Calculated properties

Q: What does r2SCAN give for monoclinic Au₄CuIn (C2/m)?
A: The average of the 12 shortest interatomic distances from the Cu site is 2.889 Å.

Task: estimate the PBEsol result for monoclinic TiTaCu₂ (P2/m).
Answer: average of the 12 shortest interatomic distances from the Cu site 2.732 Å

Task: estimate the r2SCAN result for monoclinic Cu₃Al₅ (P2/m).
Answer: average of the 12 shortest interatomic distances from the Cu site 2.673 Å

Q: What does r2SCAN give for monoclinic MgCuAl₄ (C2/m)?
A: The average of the 12 shortest interatomic distances from the Cu site is 2.822 Å.

Q: What does PBEsol give for monoclinic MoCu₂ (C2/c)?
A: The average of the 12 shortest interatomic distances from the Cu site is 2.643 Å.